Calculations on CoThCl6 (space group Pnna) with r²SCAN+U+rVV10 yield an E_form of -1.89 eV atom⁻¹.